## Al$_3$HfIr$_3$Mg$_3$Ti$_2$ (Imm2, No. 44)
DFT-LDA results
remark: doubtful
hole mass (harmonic mean over directions): 0.750 m_e

## N$_2$OSiTi (Cc, No. 9)
MVS results
remark: doubtful
hole mass (harmonic mean over directions): 2.600 m_e

## BO$_4$Sb (F$\bar{4}$3m, No. 216)
r2SCAN meta-GGA results
remark: doubtful
hole mass (harmonic mean over directions): 2.437 m_e

## F$_8$Na$_6$Sr (R$\bar{3}$, No. 148)
r2SCAN meta-GGA results
remark: doubtful
hole mass (harmonic mean over directions): 2.780 m_e

## CaO$_2$Se$_2$W (I4$_1$, No. 80)
TASK results
remark: doubtful
hole mass (harmonic mean over directions): 1.570 m_e

## Al$_4$CuGaO$_8$ (R3m, No. 160)
DFT-LDA results
remark: doubtful
hole mass (harmonic mean over directions): 6.038 m_e

## Ag$_2$Ga$_2$Mg$_2$S$_3$Se$_3$ (P1, No. 1)
DFT (PBEsol) results
hole mass (harmonic mean over directions): 0.902 m_e
shear modulus (Hill average): 16.57 GPa
Young's modulus (Hill average): 45.45 GPa
highest zone-centre vibration of the computed cell: 380.8 cm⁻¹
energy of mixing from MgAgGaSe3 and MgAgGaS3 in the Cm structure: 4.235 meV/atom
Poisson's ratio (Hill average): 0.371

## CdCl$_6$Cs$_2$Sr (Fm$\bar{3}$m, No. 225)
TASK results
remark: doubtful
hole mass (harmonic mean over directions): 2.192 m_e

## CsScTe2 (P63/mmc)
AK13 results
hole mass (harmonic mean over directions): 0.525 m_e

## ordered Mg$_{0.8}$Zn$_{0.2}$S (I4/m, No. 87)
EV93 results
remark: doubtful
hole mass (harmonic mean over directions): 0.795 m_e

## BaCu$_2$SeSiTe$_3$ (Cm, No. 8)
r2SCAN meta-GGA results
hole mass (harmonic mean over directions): 0.507 m_e

## SrCaMg4P2As2 (Cm)
r2SCAN meta-GGA results
hole mass (harmonic mean over directions): 0.340 m_e
highest zone-centre vibration of the computed cell: 344.0 cm⁻¹
energy of mixing from CaMg2PAs and SrMg2PAs in the P3m1 structure: 5.645 meV/atom

## Al$_4$HfO$_{10}$Ti (Amm2, No. 38)
HSE06 hybrid DFT results
hole mass (harmonic mean over directions): 0.991 m_e
shear modulus (Hill average): 92.02 GPa
Young's modulus (Hill average): 237.7 GPa
highest zone-centre vibration of the computed cell: 884.8 cm⁻¹
Poisson's ratio (Hill average): 0.292
longitudinal speed of sound in a polycrystal: 8.029 km/s

## AuI$_2$Na$_3$ (I4/mmm, No. 139)
r2SCAN+D3(BJ) results
hole mass (harmonic mean over directions): 1.259 m_e

## Pb$_5$S$_2$Se$_2$Te (R3m, No. 160)
DFT (PBEsol) results
remark: doubtful: the gap is so narrow that the bands may be inverted
hole mass (harmonic mean over directions): 0.106 m_e

## LiAlSe2 (P-4m2)
HSE06 hybrid DFT results
remark: doubtful
hole mass (harmonic mean over directions): 0.963 m_e